DFT results

HSE06 predicts that a neutral Cd interstitial in Cd3S2Se (space group P3m1) (36-atom cell) (remark: doubtful: the step to a band edge, which was taken from another method's bands, may not hold here) has a calculated E_gap (HOMO-LUMO) of 0.459 eV.
LDA gives trigonal Te (space group P3₁21) a calculated E_gap (HOMO-LUMO) of 0.051 eV.
PBE+D3 gives a neutral arsenic antisite on the indium site (site 4 of 4) in In₇As₆Sb (space group I4̄m2) (cell size N_atoms = 28) a calculated E_gap (HOMO-LUMO) of 0.000 eV.
LDA predicts that a neutral lead antisite on the sulfur site (5-fold site) in PbSnS₂ (space group Amm2) (cell size N_atoms = 24) has a calculated E_gap (HOMO-LUMO) of 0.000 eV.
PBEsol+D3(BJ) predicts that a neutral antimony monovacancy (site 3 of 3) in ordered Ga₀.₅Al₀.₅As₀.₂₅Sb₀.₇₅ (space group R3m) (cell size N_atoms = 32) has a calculated E_gap (HOMO-LUMO) of 0.000 eV.
LDA predicts that Ga substituting for Cd in CdHg2ZnTe4 (space group Pmm2) (1 in 4) has a calculated E_gap (HOMO-LUMO) of 0.000 eV.
PBE predicts that a phosphorus dopant on a selenium site (next to 4 Hg) in HgZn₂S₂Se (space group P3m1) (1 in every 6 substituted) (remark: doubtful: the moment doesn't fit the electron count, so bands are partly filled on this k-mesh) has a calculated E_gap (HOMO-LUMO) of 0.000 eV.
PBEsol gives ZnGeP₂ (space group P4̄m2) a calculated E_gap (HOMO-LUMO) of 0.129 eV.
PBEsol predicts that a neutral Ir vacancy in K4IrO4 (space group I4/m) (36-atom cell) (remark: doubtful: the moment doesn't fit the electron count, so bands are partly filled on this k-mesh) has a calculated E_gap (HOMO-LUMO) of 0.000 eV.
PBEsol gives a neutral tin monovacancy (next to 4 Ge) in ordered Sn₀.₃Ge₀.₃Si₀.₄ (space group Cm) (cell size N_atoms = 30) a calculated E_gap (HOMO-LUMO) of 0.000 eV.
PBE gives a neutral selenium antisite on the tellurium site in a sheet of PbSnSe₂Te (cell size N_atoms = 35) a calculated E_gap (HOMO-LUMO) of 0.000 eV.
PBE predicts that a tellurium dopant on an antimony site in In₃As₂Sb (space group I4̄m2) (1 in every 5 substituted) has a calculated E_gap (HOMO-LUMO) of 0.000 eV.